Within PBEsol, the (110) facet of FeCoNi [I4mm] (5.2 Å thick) is found to have a surface energy of 2.75 J/m². Within LDA, the (110) facet of Ti$_2$HgSn [Pmmm] (7.3 Å thick) (remark: doubtful: it includes the strain energy of another functional's geometry) is found to have a surface energy of 1.38 J/m². The (11$\bar{2}$0) facet of B$_2$NP [R3m] (4.3 Å thick) was studied in PBEsol, where its surface energy equals 1.11 J/m². The (110) facet of Pt$_2$AgZn [P4/mmm] (8.1 Å thick) was studied in LDA (remark: doubtful: it includes the strain energy of another functional's geometry), where its surface energy equals 1.88 J/m². Within rigid-ion Morse (force field), the (001) surface of clinopyroxene MgGeO3 [C2/c] (7.7 Å film) is found to have a surface energy of 1.70 J/m². The (10$\bar{1}$0) facet of layered hexagonal aluminum nitride (14.3 Å thick) was studied in PBE+D3 (remark: doubtful: it includes the strain energy of another functional's geometry), where its surface energy equals 2.21 J/m². The (010) facet of Al$_3$PAs$_2$ [Cc] (11.9 Å thick) was studied in SCAN (remark: doubtful: it includes the strain energy of another functional's geometry), where its surface energy equals 0.97 J/m². Experiment gives SiO2 (phase not stated) a mean surface energy of 0.2577 J/m² (powder, filler surface in air, sum of dispersion and polar components, gravimetric wetting measurement). The (100) surface of α-cristobalite SiO2 [P41212] (7.4 Å film) was studied in PBE, where its surface energy equals 0.52 J/m².